PET-OMAD-S (machine-learned potential) run on Sn2InN [R3m] finished: atomic volume = 20.4 Å³ per atom
r²SCAN run on B₂PAs [I4̄2d] finished: atomic volume = 12.6 Å³ per atom
PBEsol run on BiCa₄Te₂Br [P2] finished: atomic volume = 31.1 Å³ per atom
MACE-MPA-0 (machine-learned potential) run on Yb₂AgAuIn₄ intermetallic [Amm2], uniaxial strain ∥ [010]: -3% finished: atomic volume = 24.2 Å³ per atom